First-principles data

| Compound | Space group | Case | Theory | Result |
|---|---|---|---|---|
| BaSnS3 | Cmcm, No. 63 | - | GGA-PBEsol | ΔHf -1.1 eV per atom |
| rutile GeO2 | - | +1% uniaxial strain along [100] | rigid-ion Morse (force field) | total energy per atom referenced to zero strain 0.970 meV/atom; σ_uniaxial (tensile > 0) 3.300 GPa |